Calculated properties

Formula & Space group & System & Theory & Result & experiment \\
\hline
CaIn2 & P63/mmc & (10-12) surface & r²SCAN+rVV10 & E_vac − EF 3.5 eV & - \\
HgCdTe2 & No. 160 & - & DFT-HSE06 & calculated minimum direct energy gap 0.59 eV & - \\
Ga8O5(BO4)(BO3)3 & Cm & - & DFT-HSE06 & calculated minimum direct energy gap 4.84 eV & Ga8O5(BO4)(BO3)3 (C2/m): band gap = 4.46 eV (powder, sol-gel synthesis) \\
Cu3TaTe2S2 & No. 35 & - & r²SCAN+rVV10 & phonon thermal conductivity κph in the direction where it is highest, from the Boltzmann equation with r2SCAN at room temperature 5.79 W/m·K & - \\
Ta5Ge3 & No. 140 & - & DFT-r2SCAN & G 119 GPa; Young's modulus 302 GPa & - \\
CaYTl & No. 194 & - & DFT-r2SCAN & ρ 6.37 g/cm³; E_hull (compound itself excluded from the hull) -4 meV per atom; energy of cohesion 3.21 eV/atom; DOS at the Fermi level 0.12 per eV per atom & - \\
SrSb2O(BO3)2 & No. 176 & - & Meep, on r²SCAN+rVV10 with the gap of HSE06 & efficiency η of a metalens zone (λ = 532 nm) 28.3 % & - \\
Ti3Mn & No. 225 & - & Meep, on r²SCAN & wire-grid polarizer extinction ratio at 365 nm 42.7 dB; wire-grid transmittance T at λ = 365 nm 62 % & - \\
NiAs-type TiAs & P63/mmc & - & r²SCAN+rVV10 & cell volume per atom 17 A^3/atom & - \\
ScMoB4 & No. 51 & spin-orbit: if heavy & DFT-r2SCAN & r2SCAN square-wire resistivity ρ (w = 8 nm, T = 300 K, any SOC correction included) 30.6 μΩ-cm & - \\
GaSi3C3N & No. 6 & - & DFT-r2SCAN & cell volume per atom 11 A^3/atom & - \\
1T-RhTe2 & - & - & Meep, on r²SCAN+D4 & wire-grid polarizer extinction ratio at 193 nm 18.5 dB; wire-grid transmittance T at λ = 193 nm 27 % & - \\
NaBi5Ta4O18 & No. 8 & - & DFT-r2SCAN & bulk modulus B0 76 GPa & - \\
CuPN2 & No. 122 & - & Boltzmann equation in r²SCAN+rVV10 & off-diagonal fraction κOD/κL at room temperature (BTE, r2SCAN) 2.00 %; highest-to-lowest directional ratio of lattice thermal conductivity κl at room temperature obtained by solving the BTE with r2SCAN force constants 1.26; worst-direction phonon thermal conductivity kph at room temperature (Boltzmann transport, r2SCAN) 15.36 W/m·K; r2SCAN Boltzmann-equation mean phonon linewidth relative to frequency at room temperature 2.20 %; BTE-calculated mean phonon thermal conductivity κph at room temperature using the r²SCAN functional 16.68 W/m·K & - \\
Ho3ScO6 & No. 148 & - & r²SCAN+rVV10 & ρ 7.69 g/cm³; E_hull (compound itself excluded from the hull) -7 meV per atom & - \\
ZnInON & Pca21 & - & TASK & calculated band gap 1.2 eV & - \\